DFT results

crystal & space group & method & remark & energy of mixing from Pt2CuAl and Ru2CuAl in the P4/mmm structure [meV/atom] \\
\hline
Al2Cu2Pt3Ru & Fmmm & PBEsol & doubtful: the cell and its end members may not have kept one structure & 34.54 \\
AlCuPtRu & Pmmm & WC & doubtful: it includes the strain energy of another functional's geometry & 24.18 \\